First-principles data

At the PBEsol level, Sr4Au3Sb in I4/mmm shows an atomic volume of 28 Å3/atom.